DFT results

[SevenNet-0 (machine-learned potential)] Sr₂NiGe (R3m): arithmetic mean of the Voigt and Reuss shear moduli = 6.73 GPa, Young's modulus (Voigt–Reuss–Hill average) = 17.43 GPa, stiffness matrix element C11 = 41.04 GPa, stiffness matrix element C12 = 13.49 GPa, stiffness matrix element C13 = 4.21 GPa, stiffness matrix element C33 = 17.02 GPa
[PET-OMAD-S (machine-learned potential)] Na₃SbS₄ (P4̄3m): arithmetic mean of the Voigt and Reuss shear moduli = 13.13 GPa, Young's modulus (Voigt–Reuss–Hill average) = 33.19 GPa, stiffness matrix element C11 = 36.99 GPa, stiffness matrix element C12 = 16.61 GPa, stiffness matrix element C44 = 15.56 GPa, Poisson's ratio ν_H in the Hill approximation = 0.264
[PET-OMAD-S (machine-learned potential)] chalcopyrite AgTlSe₂: arithmetic mean of the Voigt and Reuss shear moduli = 14.09 GPa, Young's modulus (Voigt–Reuss–Hill average) = 38.50 GPa, stiffness matrix element C11 = 57.75 GPa, stiffness matrix element C12 = 42.42 GPa, stiffness matrix element C13 = 42.78 GPa, stiffness matrix element C33 = 59.08 GPa
[HSE06] Nb3MoRu2 (P4/mmm): arithmetic mean of the Voigt and Reuss shear moduli = 111.2 GPa, Young's modulus (Voigt–Reuss–Hill average) = 290.7 GPa, stiffness matrix element C11 = 455.5 GPa, stiffness matrix element C12 = 159.0 GPa, stiffness matrix element C13 = 146.5 GPa, stiffness matrix element C33 = 445.9 GPa
[PET-OMat-S (machine-learned potential)] TaAsP (P4/nmm): arithmetic mean of the Voigt and Reuss shear moduli = 58.99 GPa, Young's modulus (Voigt–Reuss–Hill average) = 154.8 GPa, stiffness matrix element C11 = 177.8 GPa, stiffness matrix element C12 = 101.9 GPa, stiffness matrix element C13 = 113.5 GPa, stiffness matrix element C33 = 236.3 GPa
[Stillinger-Weber (force field)] ZnCdHg3STe4 (Cm): arithmetic mean of the Voigt and Reuss shear moduli = 17.64 GPa, Young's modulus (Voigt–Reuss–Hill average) = 47.14 GPa, highest Gamma-point phonon wavenumber of the calculated cell = 331.8 cm-1, energy relative to the composition-weighted average of Cd₂Hg₃STe₄ and Zn₂Hg₃STe₄ in their Cm forms = 0.787 meV atom⁻¹, Poisson's ratio ν_H in the Hill approximation = 0.336, v_L (polycrystal) = 3.161 km/s
[PET-OMAD-S (machine-learned potential)] Zr₂MoAu (P4/mmm): arithmetic mean of the Voigt and Reuss shear moduli = 41.20 GPa, Young's modulus (Voigt–Reuss–Hill average) = 112.6 GPa, stiffness matrix element C11 = 195.0 GPa, stiffness matrix element C12 = 124.0 GPa, stiffness matrix element C13 = 116.2 GPa, stiffness matrix element C33 = 165.2 GPa
[PET-OMat-S (machine-learned potential)] HfTiZnIn (P4mm): arithmetic mean of the Voigt and Reuss shear moduli = 42.31 GPa, Young's modulus (Voigt–Reuss–Hill average) = 111.0 GPa, stiffness matrix element C11 = 135.5 GPa, stiffness matrix element C12 = 78.10 GPa, stiffness matrix element C13 = 82.05 GPa, stiffness matrix element C33 = 127.2 GPa
[PET-OMat-S (machine-learned potential)] CaMgAl (P-62m): arithmetic mean of the Voigt and Reuss shear moduli = 15.22 GPa, Young's modulus (Voigt–Reuss–Hill average) = 39.98 GPa, stiffness matrix element C11 = 55.39 GPa, stiffness matrix element C12 = 25.30 GPa, stiffness matrix element C13 = 33.50 GPa, stiffness matrix element C33 = 35.15 GPa
[MACE-MPA-0 (machine-learned potential)] Ta₂W₃Ni (R3̄m): arithmetic mean of the Voigt and Reuss shear moduli = 97.48 GPa, Young's modulus (Voigt–Reuss–Hill average) = 261.9 GPa, stiffness matrix element C11 = 454.2 GPa, stiffness matrix element C12 = 245.2 GPa, stiffness matrix element C13 = 189.9 GPa, stiffness matrix element C33 = 373.8 GPa
[PBEsol] Ca2Pd2Si (Immm): arithmetic mean of the Voigt and Reuss shear moduli = 35.38 GPa, Young's modulus (Voigt–Reuss–Hill average) = 92.08 GPa, direction-averaged ω_p = 4.728 eV, (ρλ)_avg over directions = 15.23 10⁻¹⁶ Ω m², Poisson's ratio ν_H in the Hill approximation = 0.301, v_L (polycrystal) = 4.863 km/s
[PET-OMat-S (machine-learned potential)] BeZn₅O₆ (P31m): arithmetic mean of the Voigt and Reuss shear moduli = 52.36 GPa, Young's modulus (Voigt–Reuss–Hill average) = 139.3 GPa, highest Gamma-point phonon wavenumber of the calculated cell = 678.5 cm-1, energy relative to the composition-weighted average of BeO and ZnO in their P63mc forms = 28.07 meV atom⁻¹, Poisson's ratio ν_H in the Hill approximation = 0.330, v_L (polycrystal) = 6.250 km/s
[LDA] H₂AlCl₅ (P1): arithmetic mean of the Voigt and Reuss shear moduli = 7.46 GPa, Young's modulus (Voigt–Reuss–Hill average) = 18.56 GPa, Poisson's ratio ν_H in the Hill approximation = 0.245
[PET-MAD-S 1.6 (machine-learned potential)] Al₅N₂As₃ (R3m): arithmetic mean of the Voigt and Reuss shear moduli = 46.00 GPa, Young's modulus (Voigt–Reuss–Hill average) = 118.5 GPa, stiffness matrix element C11 = 140.4 GPa, stiffness matrix element C12 = 57.71 GPa, stiffness matrix element C13 = 58.35 GPa, stiffness matrix element C33 = 229.2 GPa
[HSE06] Ag₂PbBr₄ (C2/m) (remark: doubtful: the cell is unstable against strain in DFT): arithmetic mean of the Voigt and Reuss shear moduli = 4.49 GPa, Young's modulus (Voigt–Reuss–Hill average) = 11.75 GPa, Poisson's ratio ν_H in the Hill approximation = 0.309, v_L (polycrystal) = 1.776 km/s, shear sound speed (polycrystalline) = 0.933 km/s, Debye temperature Θ_D from the average sound velocity = 95.73 K
[PET-OMat-S (machine-learned potential)] Cs₂CdSnCl₆ (Fm3̄m): arithmetic mean of the Voigt and Reuss shear moduli = 11.71 GPa, Young's modulus (Voigt–Reuss–Hill average) = 30.64 GPa, stiffness matrix element C11 = 50.31 GPa, stiffness matrix element C12 = 14.86 GPa, stiffness matrix element C44 = 8.82 GPa, Poisson's ratio ν_H in the Hill approximation = 0.309